Simulation summary

Calculations on YRuIr in Imma (+3% biaxial strain in the (001) plane) with r2SCAN yield a mean atomic volume of 18.1 Å³/atom.

With r2SCAN, we obtain for CdMg4SSe4 in Imm2, #44 (remark: doubtful) a reciprocal of the direction-averaged inverse hole effective mass of 0.672 m_e.

Calculations on CoPd3Si8 in Cmmm, #65 with PBEsol yield a lowest zone-center optical phonon frequency (negative if imaginary) of 39.85 cm^-1, an electron-phonon coupling strength λ of 0.395 and an electronic mean free path at T = 300 K of 9.614 nm.

With r2SCAN, we obtain for MgHg2Zn2Te5 in Imm2, #44 (remark: without LO-TO splitting) a highest optical phonon frequency at Γ of 280 cm^-1.

With r2SCAN, we obtain for ScPt2Zn3 in P6/mmm, #191 an average DOS within approximately ±0.2 eV of the Fermi level of 0.526 states/eV per atom, an unscreened plasma energy averaged over polarisation directions of 6.282 eV, an ω_p (basal plane) of 5.096 eV, a bare c-axis plasma frequency ω_p,c of 8.151 eV, a ρ_0λ averaged over transport directions of 9.578 10⁻¹⁶ Ω m² and a ρ_0λ within the basal plane of 12.38 10⁻¹⁶ Ω m².

Calculations on TeS in P1, #1 (-3% biaxial strain in the (001) plane, other dimensions held) with PBEsol yield an E_strain of 7.734 meV/atom and an avg. in-plane stress (+ = tension) of -1.776 GPa.

Calculations on CsRbK2BeAs2 in R3m, #160 with PBEsol yield an electron effective mass of 0.26 m_e.

Calculations on Ca2PdPt in Fm-3m, #225 with OFR2 (remark: doubtful) yield a mean Fermi velocity ⟨v_F⟩ of 5.538 10⁵ m/s.

With TM, we obtain for AuSnSb2 in Cmmm (at 2 GPa) (remark: doubtful) an average DOS within approximately ±0.2 eV of the Fermi level of 0.431 states/eV per atom.

With PBEsol, we obtain for HfZrZnN in C2/m, #12 a theoretical bandgap energy of 0.00 eV.

Calculations on ZnCd2S2Se in Imm2, #44 with LDA yield a theoretical bandgap energy of 0.79 eV.

With PET-MAD-S 1.6+D3(BJ) (machine-learned potential), we obtain for CsGeSb in P3m1 a lowest zone-center optical phonon frequency (negative if imaginary) of 61.08 cm^-1.

Calculations on Ni4AuCuSn2 in Amm2, #38 with r2SCAN yield a mean atomic volume of 13.8 Å³/atom.

With PET-OMAD-S (machine-learned potential), we obtain for PdCu4Sb in F-43m, #216 a mean atomic volume of 13.6 Å³/atom.

With PBEsol, we obtain for Co2NiSi3P6 in C2, #5 (-2.4% biaxial strain in the (010) plane) a mean atomic volume of 16.1 Å³/atom.

Calculations on InGaTe2 in P3m1 (+2.4% biaxial strain in the (0001) plane, other dimensions held) with rVV10 yield an E_strain of 8.543 meV/atom and an avg. in-plane stress (+ = tension) of 1.575 GPa.